Calculated properties

r2SCAN+rVV10 predicts that ClO2F [Cc] has a density-of-states mass of conduction electrons of 10 m_0, an effective density of states in the conduction band at 300 K of 8.3e+20 cm⁻³, a CB1–CB2 separation of 0.43 eV, a hole effective mass mp* of 4.3 m_0, a valence-band density-of-states effective mass of 4.8 m_0 and a valence band effective density of states Nv at 300 K of 2.7e+20 cm⁻³. r2SCAN shifted to the HSE06 gap predicts that CsBaCO3F [P-6m2, hexagonal] has an ordinary refractive index at 589 nm of 1.61 and a refractive index nc at 589 nm of 1.52. HSE06 gives TlNaFr2I6 [Fm-3m, cubic] a computed minimum direct band gap of 0.64 eV, a computed band gap including spin-orbit coupling of 0.48 eV and a computed minimum direct band gap with spin-orbit coupling of 0.48 eV. r²SCAN predicts that MoZrN [P4/nmm, tetragonal] has an absorptive part of the interband relative permittivity at 0.5 eV of 29, an absorptive part of the interband relative permittivity at 0.75 eV of 17, an absorptive part of the interband relative permittivity at 1 eV of 11, an absorptive part of the interband relative permittivity at 1.25 eV of 15, an absorptive part of the interband relative permittivity at 1.5 eV of 21 and an absorptive part of the interband relative permittivity at 2 eV of 12. r2SCAN+rVV10 predicts that Hf3Te4S2 [P3m1, trigonal] has an orbital-resolved DOS at EF for Hf 5d (eV⁻¹ per Hf atom) of 0.22, an orbital-resolved DOS at EF for Te 5s (eV⁻¹ per Te atom) of 0.003, an orbital-resolved DOS at EF for Te 5p (eV⁻¹ per Te atom) of 0.071 and an orbital-resolved DOS at EF for S 3p (eV⁻¹ per S atom) of 0.015. r²SCAN predicts that Pt4PdSe8 [R-3m, rhombohedral] has an E_f of -0.38 eV/atom. HSE06 predicts that AuKCl2 [R-3m, rhombohedral] has a computed bandgap of 4.97 eV. r²SCAN gives PdCdMgO4 [Imma, orthorhombic] a r2SCAN Eg w/o SOC of 1.09 eV. r2SCAN+rVV10 predicts that NpPdCsSe3 [Cmcm, orthorhombic] has a mean Bader atomic volume of cesium of 36.0 Å3, a mean Bader atomic volume of palladium of 20.4 Å3, a mean Bader atomic volume of neptunium of 19.8 Å3 and a mean Bader atomic volume of selenium of 31.9 Å3. r²SCAN predicts that Y3La2Ge4 [P21/c, monoclinic] has a volume per atom of 25.9 Å³/atom. r²SCAN predicts that MoTi8Si2 [C2/m, monoclinic] has an unscreened Drude plasma frequency ħω_p of 2.36 eV, an unscreened plasma energy (minimum over polarisation directions) of 2.04 eV, a ħω of the lowest plasmon of 17.42 eV, a solar absorptivity of the opaque material of 41 %, a visible light transmission (VLT) through a 10 nm film of 21 % and a width of the hyperbolic region of 0.00 eV. r2SCAN+U+rVV10 predicts that Fe3IBr7 [P1, triclinic] has an intralayer electron effective mass of 6.9 m_0, a density-of-states mass of conduction electrons of 9.7 m_0, an effective density of states in the conduction band at 300 K of 7.6e+20 cm⁻³, an energy separation to the next conduction band of the same spin of 0.05 eV, a hole effective mass mp* of 2.1 m_0 and an in-plane hole effective mass of 1.5 m_0.